First-principles data

[DFT-PBEsol] monoclinic CsH4AlO2F4 in C2/c, No. 15, neutral native Al interstitial, 24-atom supercell, referenced to the pure elements: formation energy = 2.1 eV
[DFT (r2SCAN)] hexagonal Mg3Pd2AuGa3 in P-62m, No. 189, neutral Au-on-Ga antisite, 27-atom supercell, referenced to the pure elements (remark: doubtful): formation energy = 0.0 eV
[PET-OMat-S+D3(BJ) (machine-learned potential)] Bi5SbS3Te6, neutral S vacancy defect (site 1 of 3) in a sheet, 30-atom supercell, referenced to the pure elements: formation energy = 1.8 eV
[DFT (LDA)] Zr2Sn in I4/mcm, neutral B interstitial, 24-atom cell, Zr-rich (remark: doubtful: it includes the strain energy of another functional's geometry): formation energy = 0.7 eV
[hybrid DFT (HSE06)] orthorhombic Sc2WBiO8 in Cmmm, No. 65, neutral Sc vacancy defect, 24-atom supercell, referenced to the pure elements (remark: doubtful: it includes the strain energy of another functional's geometry): formation energy = 13.6 eV
[DFT-PBEsol] monoclinic YSc4 in C2/m, No. 12, neutral Sc vacancy defect, 30-atom host supercell, Y-rich regime: formation energy = 1.7 eV
[DFT (LDA)] Rh5Sn in Cmmm, neutral Rh vacancy (site 3 of 3), 36-atom cell, Rh-rich (remark: doubtful: it includes the strain energy of another functional's geometry): formation energy = 2.0 eV
[PET-MAD-S 1.6 (machine-learned potential)] monoclinic HgZn5S3Se3 in Pm, No. 6, neutral S-on-Se antisite (site 3 of 3), 24-atom supercell, referenced to the pure elements: formation energy = -0.2 eV